Calculated properties

DFT (r2SCAN) gives orthorhombic PdAg₂Al₆ (Immm) a resistivity–mean free path product along the worst axis of 10.2 ×10⁻¹⁶ Ω m².
DFT (r2SCAN) gives MgAu3Sn (Pmmn) a resistivity–mean free path product along the worst axis of 16.8 ×10⁻¹⁶ Ω m².
DFT (r2SCAN) predicts that Zr6NiP2 (P-62m) has a resistivity–mean free path product along the worst axis of 30.9 ×10⁻¹⁶ Ω m².
DFT (r2SCAN) gives trigonal Ni₂PtSb₆ (P3̄1m) a resistivity–mean free path product along the worst axis of 44.6 ×10⁻¹⁶ Ω m².
DFT (r2SCAN) gives tetragonal Sc₃IrGa₂ (P4/mmm) a resistivity–mean free path product along the worst axis of 21.1 ×10⁻¹⁶ Ω m².
DFT (r2SCAN) predicts that orthorhombic Mn₂TiS₄ (Imma) has a resistivity–mean free path product along the worst axis of 186 ×10⁻¹⁶ Ω m² and a spin polarization P of the electric current of 95 %.
DFT (r2SCAN) gives monoclinic Mn₄Se₅S (C2/m) a resistivity–mean free path product along the worst axis of 48.0 ×10⁻¹⁶ Ω m² and a spin polarization P of the electric current of 100 %.
DFT (r2SCAN) predicts that rhombohedral BiZrS₂ (R3̄m) has a resistivity–mean free path product along the worst axis of 19.1 ×10⁻¹⁶ Ω m².
DFT (r2SCAN) predicts that tetragonal TaV₂Al (P4/mmm) has a resistivity–mean free path product along the worst axis of 36.9 ×10⁻¹⁶ Ω m².
DFT (r2SCAN) predicts that Fe2Ni8Cu (C2/m) has a resistivity–mean free path product along the worst axis of 10.7 ×10⁻¹⁶ Ω m² and a spin polarization P of the electric current of 80 %.
DFT (r2SCAN) predicts that monoclinic La₃RuC₄ (C2/m) has a resistivity–mean free path product along the worst axis of 38.2 ×10⁻¹⁶ Ω m².
DFT (r2SCAN) predicts that monoclinic Hf₃Zn₂Al₄ (C2/m) has a resistivity–mean free path product along the worst axis of 42.6 ×10⁻¹⁶ Ω m².
DFT (r2SCAN) gives orthorhombic NaPdHg (Imma) a resistivity–mean free path product along the worst axis of 19.6 ×10⁻¹⁶ Ω m².
DFT (r2SCAN) gives Yb2Tl (Pnma) a resistivity–mean free path product along the worst axis of 44.1 ×10⁻¹⁶ Ω m².
DFT (r2SCAN) gives La2Co2SiC (Immm) a resistivity–mean free path product along the worst axis of 58.3 ×10⁻¹⁶ Ω m².
DFT (r2SCAN) gives MgFe5Rh6 (Immm) a resistivity–mean free path product along the worst axis of 19.5 ×10⁻¹⁶ Ω m² and a spin polarization P of the electric current of 73 %.
DFT (r2SCAN) gives rhombohedral La₃Pt₄ (R3̄) a resistivity–mean free path product along the worst axis of 38.5 ×10⁻¹⁶ Ω m².
DFT (r2SCAN) gives TaPdPtCu (I-4m2) a resistivity–mean free path product along the worst axis of 34.1 ×10⁻¹⁶ Ω m².
DFT (r2SCAN) predicts that EuOs4B4 (P42/n) has a resistivity–mean free path product along the worst axis of 25.3 ×10⁻¹⁶ Ω m² and a spin polarization P of the electric current of -16 %.
DFT (r2SCAN) predicts that tetragonal Ga₃Ge (P4/mmm) has a resistivity–mean free path product along the worst axis of 6.27 ×10⁻¹⁶ Ω m².
DFT (r2SCAN) predicts that BaCaZn2In2 (P-3m1) has a resistivity–mean free path product along the worst axis of 28.7 ×10⁻¹⁶ Ω m².
DFT (r2SCAN) gives tetragonal BaAl₂Si₂ (I4/mmm) a resistivity–mean free path product along the worst axis of 41.4 ×10⁻¹⁶ Ω m².
DFT (r2SCAN) gives orthorhombic MnPd₅Cu₆ (Immm) a resistivity–mean free path product along the worst axis of 14.6 ×10⁻¹⁶ Ω m².
DFT (r2SCAN) gives tetragonal Hf₄MoIr₃ (I4/mmm) a resistivity–mean free path product along the worst axis of 30.8 ×10⁻¹⁶ Ω m².
DFT (r2SCAN) predicts that tetragonal Rh₂IrZn₅ (I4/mmm) has a resistivity–mean free path product along the worst axis of 17.3 ×10⁻¹⁶ Ω m².
DFT (r2SCAN) gives HoCr4Al8 (I4/mmm) a resistivity–mean free path product along the worst axis of 62.2 ×10⁻¹⁶ Ω m².
DFT (r2SCAN) predicts that Y10Ge3Te3 (P-62m) has a resistivity–mean free path product along the worst axis of 41.4 ×10⁻¹⁶ Ω m² and a spin polarization P of the electric current of 46 %.
DFT (r2SCAN) gives rhombohedral SrNiZn₂ (R3̄m) a resistivity–mean free path product along the worst axis of 36.4 ×10⁻¹⁶ Ω m².
DFT (r2SCAN) predicts that tetragonal Sc₂Rh (I4/mcm) has a resistivity–mean free path product along the worst axis of 19.4 ×10⁻¹⁶ Ω m² and a spin polarization P of the electric current of -14 %.
DFT (r2SCAN) gives tetragonal Fe₂NiPdN (P4/mmm) a resistivity–mean free path product along the worst axis of 16.5 ×10⁻¹⁶ Ω m² and a spin polarization P of the electric current of -24 %.
DFT (r2SCAN) predicts that rhombohedral Ca₂MgPt₃ (R3̄m) has a resistivity–mean free path product along the worst axis of 19.6 ×10⁻¹⁶ Ω m².
DFT (r2SCAN) predicts that orthorhombic Fe₆NiPd₅ (Immm) has a resistivity–mean free path product along the worst axis of 10.3 ×10⁻¹⁶ Ω m² and a spin polarization P of the electric current of 50 %.